| Crystal | Symmetry | System | Theory | Result |
|---|---|---|---|---|
| InGa₄P₂Sb₃ | R3m | at 4 GPa | r²SCAN | lattice constant a 4.130 Å; lattice constant c 50.67 Å; density 5.463 g/cm³; mean distance to the nearest neighbour 2.453 Å |
| Pb2GeSn | Pmm2 | at 1.5 GPa | r²SCAN | lattice constant a 4.522 Å; lattice constant b 4.557 Å; lattice constant c 13.20 Å; density 7.395 g/cm³; mean distance to the nearest neighbour 2.753 Å; shortest distance from Sn to its first shell of neighbours 2.691 Å |